Computed values

According to PBEsol+DMFT, RuCs2I6 in Fm-3m has a calculated bandgap energy of 0.4 eV.
According to sX-LDA, BiHgSr in P6_3mc has a calculated bandgap energy of 0.0 eV.
According to DFT-HSE06, MgGeAs2 in I-42d has a calculated bandgap energy of 1.5 eV.
According to MS0, LiYbAg2SbP in P-3m1 (2 + 2 superlattice) (remark: 4f levels left out) has a calculated bandgap energy of 0.0 eV.
At the MS2 level, B19 AuTi martensite shows a calculated bandgap energy of 0.0 eV.
According to SCAN+rVV10, SrAsH in R3m has a calculated bandgap energy of 0.9 eV.
At the DFT-HSE06 level, FeLaGe3 in I4mm shows a calculated bandgap energy of 0.0 eV.
At the DFT-PBEsol level, Mo4AlRuN2 in P-6m2 (1 + 1 superlattice) shows a calculated bandgap energy of 0.0 eV.
According to DFT-HSE06, YSiGe in P2/c (2 + 2 superlattice) has a calculated bandgap energy of 0.0 eV.
According to DFT-HSE06, Ni2AuCuCo in Pmn2_1 (2 + 2 superlattice) has a calculated bandgap energy of 0.0 eV.
According to rMS-RPBEl, In2Pd2ScLa in P-3m1 has a calculated bandgap energy of 0.0 eV.
According to optB88-vdW, Y4C2SeS in R3m (1 + 1 superlattice) has a calculated bandgap energy of 0.4 eV.
At the DFT-HSE06 level, Bi2HgZnSr2Na2 in P-4m2 (3 + 3 superlattice) shows a calculated bandgap energy of 0.5 eV.
According to HSE12s, YCo2Si in Cmcm has a calculated bandgap energy of 0.0 eV.
According to CAM-B3LYP, Zn4SeTe3 in R3m has a calculated bandgap energy of 4.1 eV.
At the DFT (LDA) level, a sheet of Ga2Mg2S5 (two layers, turned 180°, S over S) shows a calculated bandgap energy of 1.2 eV.
At the DFT-PBEsol level, GaPd in Pm-3m shows a calculated bandgap energy of 0.0 eV.
At the MS2 level, Pt3Rb2Se2S2 in Fmm2 (1 + 1 superlattice) shows a calculated bandgap energy of 1.4 eV.
According to WC, CoRuMo in P6_3/mmc has a calculated bandgap energy of 0.0 eV.
According to DFT-r2SCAN, Cr2B3 in Cmcm has a calculated bandgap energy of 0.0 eV.
According to DFT-HSE06, cubic perovskite yttrium orthoaluminate has a calculated bandgap energy of 4.4 eV.
According to sX-LDA, dizirconium silicide in P4/nmm has a calculated bandgap energy of 0.0 eV. Measurements on Zr2Si (tetragonal, I4/mcm) find a band gap of 0 eV (metallic, no gap).
According to TPSSh, AlLaTeSe in Pm (1 + 1 superlattice) has a calculated bandgap energy of 0.8 eV.
At the DFT-HSE06 level, chalcopyrite CuBSe2 in I-42d shows a calculated bandgap energy of 2.4 eV.